- a free-standing (011) film of 8 cation layers cut from polar orthorhombic (Pca21) ZrO2, polar axis c, with 2 × (O replaced by 2 F) on each face per 38 Å² cell: r2SCAN+rVV10 (remark: not checked against measurements; it may have no barrier to the lower form; only metastable) polar displacement ratio u_mid/u_bulk (mid-film component along u_bulk) 62 %, magnitude of the lateral cation–anion polar displacement at the film's mid-thickness 0.188 Å, relative cation–anion displacement at the centre of the film (positive for cations shifted towards the positive surface) 0.067 Å
- a free-standing (100) film of 6 cation layers cut from polar orthorhombic (Pca21) HfO2, polar axis c, with 2 H2O taken up on each face per 25 Å² cell: r2SCAN+rVV10 (remark: not checked against measurements) polar displacement ratio u_mid/u_bulk (mid-film component along u_bulk) 97 %, magnitude of the lateral cation–anion polar displacement at the film's mid-thickness 0.279 Å, absolute value of the out-of-plane polar displacement u_OOP (cations relative to anions, slab centre) 0.000 Å